Calculated properties

Within PBEsol ΔSCF on HSE06 geometries, a Si atom (bonded to 1 O at 1.64 Å and 3 Si at 2.32 to 2.35 Å; 3.0 Å from the defect's centre; 2.4 Å into the Si from the interface) at a regular Si-Si bond with added H (charge 0; spin moment 1 μB; 0.5 Å into the Si from the interface) in a stack of SiO2 on Si(001) (model 3) (remark: atoms' shifts narrowly missed their lab check; one small model of the interface; the mean of any spin-split line; the passivant doesn't stay bonded at the defect; the named bond stays whole, and another breaks; the frozen core made Si's shifts 12% too large in test molecules) is found to have a core-level Si 2p binding-energy shift (relative to the mean line inside the Si without the defect) of 0.48 eV.